Calculated properties

ZrRhCuSi2 (zirconium rhodium copper silicide) in No. 119, neutral Zr on the Cu site, simulation box of 25 atoms; optB86b-vdW; density of electronic states g(E) within roughly 0.4 eV on either side of the Fermi level 0.354 states/eV per atom